DFT results

At the r2SCAN+rVV10 level, zinc blende GaN with Li on 8.33% of the cation sites and P on 8.33% of the cation sites (stress-free, one quasi-random Ga40Li4P4N48 cell) shows an average QTAIM atomic charge of Ga of 1.65 e, an average QTAIM atomic charge of P of 3.42 e, an average QTAIM atomic charge of Li of 0.87 e and an average QTAIM atomic charge of N of -1.74 e. At the r2SCAN+rVV10 level, Ga-P co-doped m-Hf0.5Zr0.5O2 (P21/c), 6.25 cat% Ga and 6.25 cat% P (no applied stress, one SQS realization with cell contents Hf14Zr14Ga2P2O64) shows an average QTAIM atomic charge of Ga of 2.02 e, an average QTAIM atomic charge of Hf of 2.73 e, an average QTAIM atomic charge of Zr of 2.68 e, an average QTAIM atomic charge of P of 3.87 e and an average QTAIM atomic charge of O of -1.37 e. At the r2SCAN+rVV10 level, Be/Sn co-substituted GaN in the layered hexagonal phase, kept flat, with cation-site fractions of 4.17% and 4.17%, respectively (no applied stress, one SQS realization with cell contents Ga44Be2Sn2N48) shows an average QTAIM atomic charge of Ga of 1.70 e, an average QTAIM atomic charge of Be of 1.74 e, an average QTAIM atomic charge of Sn of 2.16 e and an average QTAIM atomic charge of N of -1.72 e.